Computed values

Formula, Symmetry, System, Theory, Remark, Result, measured
zirconium monotelluride (ZrTe), "P-6m2, hexagonal", "(11-20) face, 7.6 Å thin film", GGA-PBE, -, specific surface energy 1.01 J/m², -
InY3N4, "I4/mmm, tetragonal", "substitutional lead on the indium site (PbIn), 1-in-4 replacement", r²SCAN, -, calculated energy gap between occupied and unoccupied states 0.000 eV, -
WNb2CN2, "Amm2, orthorhombic", "(010) face, 7.3 Å thin film", GGA-PBEsol, -, specific surface energy 3.18 J/m², -
2H-carborundum, -, "(10-10) face, 13.4 Å thick hydrogen-passivated film", r²SCAN, -, electron affinity χ 2.10 eV, -
InAlSc2O6, "R3, rhombohedral", -, GGA-PBEsol, -, orientationally averaged effective hole mass (harmonic average) 1.601 m₀; Voigt–Reuss–Hill shear modulus 81.58 GPa; modulus of elasticity (Hill average) 214.1 GPa; maximum zone-centre phonon frequency ω_max of the modelled cell 644.4 cm⁻¹; excess enthalpy over a mechanical mixture of R3c ScInO3 and R3c ScAlO3 23.80 meV atom⁻¹; Voigt-Reuss-Hill Poisson ratio ν_VRH 0.312, -
Zn2CdPdSc2, "Amm2, orthorhombic", -, GGA-PBE, doubtful: it includes the strain energy of another functional's geometry, formation energy per atom -0.41 eV atom⁻¹, -
β-trisilicon tetranitride, "P6_3/m, hexagonal", "(0001) face, 4.4 Å thin film", HSE06@PBE, -, electron affinity χ 4.21 eV, Si3N4 (amorphous): electron affinity 2.1 eV
Ga5AlP6, Pm, "neutral Ga vacancy (site 5 of 5), 24-atom cell", GGA-PBE, doubtful, total magnetization of the cell 0.109 μB; maximum local spin moment 0.023 μB, -
GeHfO3, -, nanosheet, optB88-vdW, -, electron affinity χ 2.57 eV, -
ordered Ni2Ge0.5Si0.5, "Pmn2_1, orthorhombic", "(100) face, 3.7 Å thin film", GGA-PBEsol, -, N(E) within ~0.2 eV of E_F 0.989 states/eV per atom, -
Cs2HF, "R-3m, rhombohedral", "(11-20) face, 8.8 Å thin film", HSE06@PBE, -, VBM depth below vacuum 3.78 eV, -
PdNiGe2, Pmc21, "(010) surface, 18.0 Å film", GGA-PBEsol, -, N(E) within ~0.2 eV of E_F 0.406 states/eV per atom, -
indium(II) sulfide (InS), "Pnnm, orthorhombic", "(010) face, 10.7 Å thin film", GGA-PBE, -, mean nearest-neighbour distance 2.579 Å; slab thickness between the outermost nuclei 7.838 Å; minimum distance between any two atoms 2.571 Å, -
GeSiCSn, R3m, -, GGA-PBEsol, -, N(E) within ~0.2 eV of E_F 0.052 states/eV per atom, -
epsilon-tantalum mononitride, "P-62m, hexagonal", "(10-10) face, 12.0 Å thin film", AM05, -, N(E) within ~0.2 eV of E_F 0.339 states/eV per atom, -
ordered InTe0.5Se0.5, "P6_3mc, hexagonal", "nanosheet, 3 layers thick", r²SCAN, -, calculated minimum direct energy gap 0.953 eV, -
PbSeO3, P21/m, "(001) surface, 19.2 Å film", HSE06@PBE, "doubtful: the cells may differ in a second way, such as a distortion that only some of them made, so their differences needn't come from the stated change", calculated minimum direct energy gap 4.291 eV, bulk PbSeO3 (P21/m): band gap 3.17 eV
GaTiSb, "Fdd2, orthorhombic", "(100) face, 6.6 Å thin film", SCAN, -, workfunction 4.20 eV, -
TaW3S4Se4, P3m1, "In substituting for W (site 3 of 3), 1 in 9", LDA, -, N(E) within ~0.4 eV of E_F 0.337 states/eV per atom, -
ordered Si0.5Ge0.5, "P3m1, trigonal", "(11-20) face, 3.9 Å thick hydrogen-passivated film", GGA-PBEsol, -, electron affinity χ 2.91 eV, -
yttrium orthophosphate (YPO4), -, "thin film exposing the (100) face, ~10 Å thick", GGA-PBEsol, -, a-axis lattice constant 5.995 Å; unit-cell edge length b 6.880 Å; mean nearest-neighbour distance 1.669 Å; thickness between the outermost atoms 9.274 Å, -
Cd3ZnS4, P3m1, "neutral Cd vacancy (site 2 of 3), under -2.4% of biaxial strain in the (0001) plane (on the ordered crystal's own axes), 32-atom cell", LDA, -, "avg. 1NN radial relaxation around the defect (+ outward, − inward) -0.254 Å; maximum host-atom displacement Δr_max 0.262 Å", -
SnTiS3Se, "P3m1, trigonal", "neutral antisite tin on the titanium sublattice (SnTi), 24-site supercell, all Δμ = 0 relative to the elemental phases", GGA-PBEsol, doubtful: it includes the strain energy of another functional's geometry, formation energy E_f 2.92 eV, -
Al5Co, "P2/m, monoclinic", "neutral missing aluminum atom (VAl) (next to 8 Al and 4 Co), 36-atom simulation cell", r²SCAN, -, N(E) within ~0.4 eV of E_F 0.396 states/eV per atom, -